compound	space group	case	method	remark	isotropic ⁹¹Zr HFCC [MHz]
monoclinic zirconium dioxide	-	defect pair of fluorine at the oxygen position and lanthanum at the zirconium position, charge +1, spin 1/2, on the O site with 3 Zr at a mean 2.09 Å, about C1 symmetry, nucleus: Zr with 7 O at 2.03 to 2.32 Å, 3.95 Å from the atom with the most spin	DD-PBE0 on HSE06 geometries	a lower, rearranged state exists; the isotropic part is numerically unsure by about 3 MHz; the isotropic part lacks core polarization	-6.30
ordered Hf0.5Zr0.5O2	Pc	defect pair of aluminum at the zirconium position and titanium at the hafnium position, polar orthorhombic phase, Hf and Zr in alternate (001) planes, charge 0, spin 1/2, about C1 symmetry, nucleus: Zr with 7 O at 2.03 to 2.30 Å, 3.69 Å from the atom with the most spin	r2SCAN on HSE06 geometries	a lower, rearranged state exists; the isotropic part is numerically unsure by about 3 MHz; the isotropic part lacks core polarization; in a test radical the isotropic part was over 25% off the all-electron value	2.64